Simulation summary

| crystal | symmetry | method | static dielectric constant ε0 | experiment |
|---|---|---|---|---|
| La₂IrO₅ | I4/m | r2SCAN and PBEsol+U | 35.2 | - |
| CsCl-type RbBr | - | r2SCAN and r2SCAN+rVV10 | 6.3 | RbBr (Fm-3m): static permittivity = 4.83 (300 K) |
| Cs₂TiF₆ | P-3m1 | r²SCAN | 7.1 | - |
| RbPrSe2 | R-3m | r2SCAN and r2SCAN+rVV10 | 12.2 | - |
| hexagonal YGaO₃ | P6₃cm | r²SCAN | 12.4 | - |
| Ag₂Al₂SeS₃ | C2 | r²SCAN | 7.9 | - |
| TiMoTe₃F | P3m1 | r2SCAN+rVV10 and HSE06 | 19.5 | - |
| dolomite-type BaTi(BO3)2 | R-3 | r²SCAN | 16.7 | static permittivity = 11.5 (ceramic, microwave frequency) |
| YPS₄ | I4₁/acd | r²SCAN | 10.8 | - |
| AgBSe₂ | C2/m | r2SCAN and r2SCAN+rVV10 | 10.7 | - |
| MgScAlO₄ | R3m | r²SCAN | 12.0 | - |
| TlHgAsS3 | Cmce | r2SCAN and r2SCAN+rVV10 | 18.8 | - |
| C3H4KN7O | P21 | r2SCAN and r2SCAN+rVV10 | 4.4 | - |
| Ca4TeSe3 | P2/c | r2SCAN and r2SCAN+rVV10 | 11.3 | - |
| TlDySe2 | R-3m | r2SCAN and r2SCAN+rVV10 | 21.0 | - |
| CaGeO₃ perovskite | Pnma | r²SCAN | 18.1 | static permittivity = 25 (perovskite, approximate, decompressed high-pressure phase, infrared reflectivity) |
| NaTiP₂O₇ | P2₁/c | r2SCAN+U and HSE06 | 8.7 | - |
| P₂TeSe₆ | R3 | r2SCAN and r2SCAN+rVV10 | 22.2 | - |
| GeSi | P-6m2 | r²SCAN | 12.8 | - |
| SrBiO₃ | R3 | r²SCAN | 22.1 | - |
| ScGa(BO₃)₂ | R-3 | r²SCAN | 11.7 | - |
| Ca2ScAlS5 | Cmc21 | r²SCAN | 15.4 | - |
| Y₂Cu(SO₄)₂(TeO₃)₂ | P-1 | r2SCAN and HSE06 | 9.3 | - |
| C3H9Cl3GaOP | Cc | r2SCAN and r2SCAN+rVV10 | 3.7 | - |